Simulation summary

At the optB88-vdW on rev-vdW-DF2 geometries level, an ordered monolayer of the carboxylic acid C3H6O2 (R-COOH → RCOO* + H*, R = ethyl, H* on a surface anion) on clean rutile TiO<sub>2</sub> (110) surface (remark: not checked against measurements; sensitive to the slab's thickness; a small difference, which magnifies errors; at one density or more, not every molecule is bonded to the surface; at one density or more, protons moved, so the layer isn't quite the equation's product) shows an incremental reaction energy per added molecule (3.49 → 5.23 nm⁻², negative if exothermic) of -1.1 eV.